DFT results

- triclinic InSe3 in P1: r2SCAN+rVV10 and r2SCAN (remark: signs depend on the cell's orientation) piezoelectric strain coefficient (d21) 0.9 pC/N, piezoelectric strain coefficient (d22) -4.4 pC/N, piezoelectric strain coefficient (d23) -7.8 pC/N, piezoelectric strain coefficient (d24) 7.6 pC/N, piezoelectric strain coefficient (d25) -0.1 pC/N, piezoelectric strain coefficient (d26) -22.8 pC/N